{"formula": "a C dangling bond (backed by three Si, a C adatom over a second-layer C) with added Cl near the interface of SiO2 on the polar faces of 4H-SiC", "case": "0.4 Å into the amorphous SiO2 from interface 1, the Si face, (0001), of 4H-SiC against SiO2", "xc": "HSE06 hybrid DFT", "remark": "one site in one model; a lower structure may be missing; the passivant also bonds to other atoms; the defect moves or rebonds away from this site; this method missed its lab check", "transition level above valence band of 4H-SiC (+2/0) [eV]": 0.96}